DFT results

We ran r²SCAN+rVV10 on a neutral Ni-on-Sn antisite (6-fold site) in CuNi3Sn2Sb [Cm] (35-atom cell, from the pure elements) and found that its formation energy is 1.86 eV.
We ran r2SCAN on the Zr3Ru2Si4(010) surface [C2/m, no. 12] (t_film = 6.0 Å) and found that its density of states within about 0.2 eV of the Fermi level is 0.699 states/eV per atom.
We ran HISS on ScPt12Sn3 [P4/mmm, no. 123] and found that its density of states within about 0.4 eV of the Fermi level is 0.330 states/eV per atom.
When the LaYNiCu(110) surface [F-43m, no. 216] (t_film = 7.3 Å) is calculated with HSE06, the work function is 2.89 eV.
When Ge substituting for Al (site 2 of 3) in Ru7CuAl6 [P4/mmm] (8.33% Ge) is calculated with HSE06, the density of states within about 0.4 eV of the Fermi level is 0.658 states/eV per atom.
When a freestanding sheet of PdSeICl [P-1, no. 2] (2 layers thick) is calculated with rev-vdW-DF2 (remark: doubtful: the cells may differ in a second way, such as a distortion that only some of them made, so their differences needn't come from the stated change), the cleavage energy is 0.32 J/m².
When GeSb2Se2Te2 [R-3m] is calculated with r²SCAN+rVV10, the density of states within about 0.2 eV of the Fermi level is 0.111 states/eV per atom.
When V(Ni)[0] in Hf3Fe2Ni [P4/mmm, no. 123] (24-atom supercell, elemental reference states) is calculated with LDA (remark: doubtful: it includes the strain energy of another functional's geometry), the formation energy is 1.71 eV.
We ran r²SCAN+D3(BJ)-ATM on Hf2Zr4Nb2CN7 [Cm, no. 8] (two widely spaced dopants) and found that its density of states within about 0.4 eV of the Fermi level is 0.343 states/eV per atom and its interaction energy of the pair (negative for attraction) is -0.036 eV.
We ran LDA on the NiAl5(110) surface [P4/mmm, no. 123] (t_film = 7.9 Å) (remark: doubtful: it includes the strain energy of another functional's geometry) and found that its surface energy is 1.44 J/m².
When Pd(Fe) in bcc elemental iron [Im-3m, no. 229] (12.5% Pd doping) is calculated with PBEsol, the density of states within about 0.4 eV of the Fermi level is 0.904 states/eV per atom, the spin polarisation near the Fermi level is -13.32 %, the net spin moment of the cell is 18.15 μB and the largest spin moment on one atom is 2.650 μB.
We ran r2SCAN on the CrPd4(001) surface [I4/m, no. 87] (t_film = 3.9 Å) (remark: not the ground state) and found that its calculated band gap is 0.00 eV.
When perovskite erbium orthochromite is calculated with PBEsol, the magnetic moment is 1.12 μB per atom.
When Bi substituting for Pb in FrPbF3 [R3c] (1 in 6) is calculated with r2SCAN, the net spin moment of the cell is 1 μB and the largest spin moment on one atom is 0.375 μB.
We ran r2SCAN on FePd3 [R-3m] and found that its volume is 14.4 Å³ per atom.
When Ti2AgAu3Ga2 [P4mm, no. 99] is calculated with TM (remark: doubtful: it includes the strain energy of another functional's geometry), the formation energy is -0.22 eV per atom.
When Cd(Pd) in Sc3Pd2Zn7 [C2/m, no. 12] (site fraction 1/6) is calculated with r2SCAN, the substitution energy is 0.90 eV.
We ran r2SCAN on Ba4PbAt4 [C2/m, no. 12] (remark: doubtful) and found that its hole mass (harmonic mean over directions) is 0.593 m_e.
When a neutral Sc vacancy in Li2ScMnSe4 [P2/m] (32-atom cell, from the pure elements) is calculated with r²SCAN+rVV10 (remark: doubtful: it includes the strain energy of another functional's geometry), the formation energy is 7.27 eV.
We ran r2SCAN on the Zr2NbAu(110) surface [P4/mmm, no. 123] (t_film = 7.3 Å) and found that its calculated band gap is 0.00 eV.
When BeCd3Te4 [I-42m, no. 121] is calculated with rMS-RPBEl, the volume is 32.0 Å³ per atom.
We ran optB88-vdW on AuCu6Sn5 [Pm] and found that its density of states within about 0.4 eV of the Fermi level is 0.369 states/eV per atom.
We ran r2SCAN on the (311) surface of BaBi3 [Pm-3m] (4.6 Å film) and found that its surface energy is 0.36 J/m².
When TiNbF6 [Fm-3m, no. 225] is calculated with r2SCAN, the lattice constant a is 8.047 Å.